DFT results

Formula	Symmetry	Case	Method	Result	measured
HgZn3SeTe3	Pmm2	+2.25% shear strain between [100] and [010]	Stillinger-Weber (force field)	lowest Γ-point phonon frequency excluding acoustic modes (imaginary reported as negative) 46.81 cm⁻¹	-
Cu2CdSiSe4	Pmn21	+3% uniaxial strain along [010], other dimensions held	r2SCAN	lowest Γ-point phonon frequency excluding acoustic modes (imaginary reported as negative) 42.87 cm⁻¹	-
monoclinic SnHg2TeSSe	P21	-	PBEsol	lowest Γ-point phonon frequency excluding acoustic modes (imaginary reported as negative) 22.78 cm⁻¹	-
Tl2O	P-3m1	-	rev-vdW-DF2	lowest Γ-point phonon frequency excluding acoustic modes (imaginary reported as negative) 44.05 cm⁻¹	-
PdSiSO2	Pmma	at 4 GPa	r2SCAN+rVV10	lowest Γ-point phonon frequency excluding acoustic modes (imaginary reported as negative) 121.6 cm⁻¹	-
monoclinic In4NSbPAs	Cm	+1.5% axial strain along [010] at fixed cross-section	PBEsol	lowest Γ-point phonon frequency excluding acoustic modes (imaginary reported as negative) 38.14 cm⁻¹	-
CsRbBi2S4	C2	+1.2% shear strain between [100] and [010]	PBEsol	lowest Γ-point phonon frequency excluding acoustic modes (imaginary reported as negative) 33.66 cm⁻¹	-
hexagonal MoNb5N6	P-62m	-	PBEsol	lowest Γ-point phonon frequency excluding acoustic modes (imaginary reported as negative) 187.4 cm⁻¹; phonon-limited in-plane resistivity ρ_ab at room temperature 14.44 μΩ·cm; phonon-limited resistivity along the c axis at room temperature 23.60 μΩ·cm; electron-phonon interaction constant lambda 0.179; mean free path of electrons at room temperature 15.10 nm	-
HgGa4P4Te	R3m	-1.2% biaxial strain in the (0001) plane	PET-OMat-S (machine-learned potential)	lowest Γ-point phonon frequency excluding acoustic modes (imaginary reported as negative) 10.54 cm⁻¹	-
A-type Y2O3	-	-	r2SCAN	lowest Γ-point phonon frequency excluding acoustic modes (imaginary reported as negative) 140.6 cm⁻¹; direction-averaged optical dielectric constant 4.112; mean long-wavelength refractive index 2.028; optical anisotropy Δn (n_e − n_o) -0.050	Y2O3 (Ia-3): electronic permittivity = 3.64, refractive index = 1.92 (mean index)
trigonal W2TiSi2C5	P3m1	-	PET-MAD-S 1.6 (machine-learned potential)	lowest Γ-point phonon frequency excluding acoustic modes (imaginary reported as negative) 59.45 cm⁻¹	-
monoclinic BeZn2STeSe	C2	-	r2SCAN	lowest Γ-point phonon frequency excluding acoustic modes (imaginary reported as negative) 63.02 cm⁻¹; direction-averaged optical dielectric constant 6.413; mean long-wavelength refractive index 2.532	-
TaNbRu4Ni2	I4/mmm	-	HISS	lowest Γ-point phonon frequency excluding acoustic modes (imaginary reported as negative) 95.67 cm⁻¹	-
KNaCu2Se2	P-3m1	-	PBEsol	lowest Γ-point phonon frequency excluding acoustic modes (imaginary reported as negative) 49.75 cm⁻¹	-
cubic KNaCaSn	F-43m	-	PET-OMat-S (machine-learned potential)	lowest Γ-point phonon frequency excluding acoustic modes (imaginary reported as negative) 87.31 cm⁻¹	-
Zn2Al2Se5	P-3m1	-	PBEsol+D3(BJ)	lowest Γ-point phonon frequency excluding acoustic modes (imaginary reported as negative) -55.92 cm⁻¹	-
tetragonal NiPdZn5	P4/mmm	-	PBEsol	lowest Γ-point phonon frequency excluding acoustic modes (imaginary reported as negative) 83.01 cm⁻¹	-
tetragonal FrInO2	I-42d	-	HSE06	lowest Γ-point phonon frequency excluding acoustic modes (imaginary reported as negative) 50.79 cm⁻¹	-
rhombohedral AgAlTe2	R-3m	-	PBEsol	lowest Γ-point phonon frequency excluding acoustic modes (imaginary reported as negative) 61.50 cm⁻¹; phonon-limited in-plane resistivity ρ_ab at room temperature 65.69 μΩ·cm; phonon-limited resistivity along the c axis at room temperature 50.60 μΩ·cm; electron-phonon interaction constant lambda 0.667; mean free path of electrons at room temperature 3.918 nm	-
trigonal Zr3S5Te	P3m1	under an applied pressure of 6 GPa	r2SCAN+D3(BJ)	lowest Γ-point phonon frequency excluding acoustic modes (imaginary reported as negative) 38.31 cm⁻¹	-
W8SiGe3	P422	-	MACE-MPA-0 (machine-learned potential)	lowest Γ-point phonon frequency excluding acoustic modes (imaginary reported as negative) 44.50 cm⁻¹	-
TiMoS2Te2	P3m1	+4.5% shear strain between [11-20] and [0001]	r2SCAN+D3(BJ)	lowest Γ-point phonon frequency excluding acoustic modes (imaginary reported as negative) 20.15 cm⁻¹	-
alpha-Ti	-	strained +1.5% in shear between [11-20] and [1-100]	PBEsol	lowest Γ-point phonon frequency excluding acoustic modes (imaginary reported as negative) 126.6 cm⁻¹	-
CuAl2-type Ta2Ni	-	-	EAM (force field)	lowest Γ-point phonon frequency excluding acoustic modes (imaginary reported as negative) 75.65 cm⁻¹	-
orthorhombic YGe3	Cmcm	-	PBEsol	lowest Γ-point phonon frequency excluding acoustic modes (imaginary reported as negative) 59.90 cm⁻¹	-
L12 PtNi3	Pm-3m	-1% biaxial strain parallel to (110)	PBEsol	lowest Γ-point phonon frequency excluding acoustic modes (imaginary reported as negative) 160.8 cm⁻¹	-
tetragonal ZrGeO4	I41/a	(100) in-plane biaxial strain of +1.6%, no out-of-plane cell relaxation	PET-OMAD-S (machine-learned potential)	lowest Γ-point phonon frequency excluding acoustic modes (imaginary reported as negative) 156.0 cm⁻¹	-
trigonal SnGeSi	P3m1	-	GFN1-xTB (tight binding)	lowest Γ-point phonon frequency excluding acoustic modes (imaginary reported as negative) 30.14 cm⁻¹	-
tetragonal Rb2PdF5	P4/mmm	+1.2% biaxial strain parallel to (100)	SevenNet-l3i5 (machine-learned potential)	lowest Γ-point phonon frequency excluding acoustic modes (imaginary reported as negative) 36.95 cm⁻¹	-
trigonal Ge4PbC3	P3m1	-	MACE-MPA-0 (machine-learned potential)	lowest Γ-point phonon frequency excluding acoustic modes (imaginary reported as negative) 37.97 cm⁻¹	-
rhombohedral KBiSTe	R3m	-	LDA	lowest Γ-point phonon frequency excluding acoustic modes (imaginary reported as negative) 76.08 cm⁻¹	-
orthorhombic Mg2GaSi	Amm2	-1.5% [100] uniaxial strain	r2SCAN	lowest Γ-point phonon frequency excluding acoustic modes (imaginary reported as negative) 131.6 cm⁻¹	-